[r2SCAN] reduced-density amorphous InGaZnO4 (ρ = 4.75 g cm⁻³), O atom (bonded to 1 In, 1 Ga and 1 Zn; 3.36 Å from the defect) at interstitial H (charge +1; as a hydroxyl; nearest metals Zn at 2.4 Å, In at 2.5 Å, Zn at 2.8 Å, Zn at 2.9 Å and Ga at 3.2 Å) (remark: such values missed their lab check; a learned potential made the glass; includes a lasting rearrangement of the glass): ¹⁷O quadrupolar coupling constant C_Q = 4.79 MHz, electric field gradient asymmetry parameter = 0.25